molybdenum dioxide (MoO2) (space group No. 12) was studied in MACE-MPA-0 (machine-learned potential), where its relative energy E_rel (reference: Pa-3 structure) equals -26.08 meV/atom.
GdPtPO (space group P4/nmm) was studied in mBEEF, where its electronic density of states near the Fermi level (within about 0.2 eV) equals 0.357 states/eV per atom, its spin polarisation near the Fermi level equals -9.55 % and its maximum local spin moment equals 6.816 μB.
Within Stillinger-Weber (force field), Cd3Hg3SSe5 (space group No. 156) is found to have an elastic tensor component C44 of 22.86 GPa, an isotropic Poisson ratio (VRH) of 0.298, an isotropic aggregate V_P of 3.586 km s⁻¹, a transverse wave speed c_T in a polycrystalline solid of 1.923 km s⁻¹ and a Debye temperature from elastic constants of 212.1 K.
Within PBEsol+DMFT, the titanium tungsten silicide TiWSi4 (space group No. 129) is found to have a calculated energy gap of 0.0 eV.
the sodium lithium aluminum carbide Na3LiAl4C4 (space group No. 187) was studied in MS2, where its formation energy equals 0.2 eV per atom.
the Ta-W compound Ta7W (space group No. 65) (+1% uniaxial strain parallel to [100]) was studied in PBEsol, where its electronic density of states near the Fermi level (within about 0.2 eV) equals 1.171 states/eV per atom, its elastic strain energy equals 0.930 meV/atom and its σ_uniaxial (tensile > 0) equals 1.723 GPa.
InLuGe2O7 (space group C2/m) was studied in PBEsol, where its conduction-band effective mass equals 0.33 m_0.
tin monoxide (SnO) (space group No. 31) ((100) biaxial strain, ε = -1.5%) was studied in r2SCAN+rVV10, where its conduction-band effective mass equals 0.32 m_0.
Mg2SeS (space group No. 26) was studied in GW (G0W0 from PBEsol), where its calculated min. direct gap equals 4.470 eV and its median optical transition energy equals 8.059 eV.
Y4Ge2SeS (space group No. 160) was studied in SevenNet-0 (machine-learned potential), where its volume equals 24 Å³ per atom.
cesium sodium scandium chloride (Cs2NaScCl6) (space group No. 123) (ordered P4/mmm structure with 33% unlike-atom pairs) was studied in PBEsol, where its volume equals 29 Å³ per atom.
the strontium magnesium aluminum germanide SrMg2AlGe (space group No. 107) was studied in r2SCAN (remark: doubtful: the average over energy may be far from the value at the Fermi level itself, and can even change the other way), where its electronic density of states near the Fermi level (within about 0.4 eV) equals 0.283 states/eV per atom.
the iridium tin telluride IrSnTe4 (space group No. 10) was studied in HSE06+D3(BJ), where its electronic density of states near the Fermi level (within about 0.2 eV) equals 0.254 states/eV per atom, its isotropic shear modulus μ (Hill approximation) equals 40.29 GPa, its isotropic Young's modulus in the Voigt–Reuss–Hill (VRH) scheme equals 102.1 GPa, its isotropic Poisson ratio (VRH) equals 0.267, its isotropic aggregate V_P equals 3.762 km s⁻¹ and its transverse wave speed c_T in a polycrystalline solid equals 2.120 km s⁻¹.
the bismuth scandium oxide Bi2Sc2O (space group No. 123) (under 8 GPa pressure) was studied in PBEsol, where its calculated energy gap equals 0.0 eV.
LuAlSi2 (space group P-3m1) was studied in PBEsol, where its electronic density of states near the Fermi level (within about 0.2 eV) equals 0.269 states/eV per atom.
Within PBEsol, In4P2AsSb (space group Pmm2) is found to have an isotropic shear modulus μ (Hill approximation) of 26.56 GPa, an isotropic Young's modulus in the Voigt–Reuss–Hill (VRH) scheme of 68.85 GPa, an isotropic Poisson ratio (VRH) of 0.296, a Vickers hardness (empirical model) of 4.011 GPa, an isotropic aggregate V_P of 4.168 km s⁻¹ and a transverse wave speed c_T in a polycrystalline solid of 2.243 km s⁻¹.
Within DD-r2SCANH, C4Br4S3 (space group No. 2) (under 1 GPa pressure) is found to have a calculated energy gap of 3.3 eV.
the Ti-V-Pd compound TiVPd4 (space group No. 12) was studied in r2SCAN, where its Debye temperature from elastic constants equals 326.6 K.
the Sc-Cu-Sn compound ScCu4Sn (space group No. 216) was studied in r2SCAN, where its electronic density of states near the Fermi level (within about 0.2 eV) equals 0.658 states/eV per atom.
Within r2SCAN, Pb4S2SeTe (space group I-42m) is found to have a harmonic mean of the directional hole effective masses of 0.559 m_0.
Within BLYP, the Mn-Ir-Pt-Sn compound Mn4Ir3PtSn4 (space group No. 215) (↑↑↓↓ spin order) (remark: doubtful) is found to have an energy relative to the ferromagnetically initialized state of -73.89 meV per Mn atom.
Within r2SCAN+rVV10, the vanadium molybdenum selenide V2MoSe6 (space group No. 187) is found to have a magnetic moment per atom of 0.2 Bohr magnetons per atom.
Within PBEsol, the magnesium zirconium nickel germanide Mg2ZrNi4Ge (space group No. 123) is found to have an electronic density of states near the Fermi level (within about 0.2 eV) of 0.607 states/eV per atom, an isotropic shear modulus μ (Hill approximation) of 38.22 GPa, an isotropic Young's modulus in the Voigt–Reuss–Hill (VRH) scheme of 104.5 GPa, an elastic tensor component C11 of 213.9 GPa, an elastic tensor component C12 of 61.61 GPa and an elastic tensor component C13 of 121.7 GPa.
the magnesium beryllium zinc telluride Mg2BeZn2Te5 (space group No. 119) (-2.4% uniaxial strain parallel to [110]) was studied in HSE06 (remark: doubtful: the cell may not be fully relaxed), where its a-axis length equals 4.288 angstrom, its c-axis lattice parameter equals 31.55 angstrom, its D_calc equals 4.733 g/cm^3, its average nearest-neighbour interatomic distance equals 2.639 angstrom, its minimum first-shell distance around Be equals 2.511 angstrom and its maximum first-shell bond length around beryllium equals 2.511 angstrom.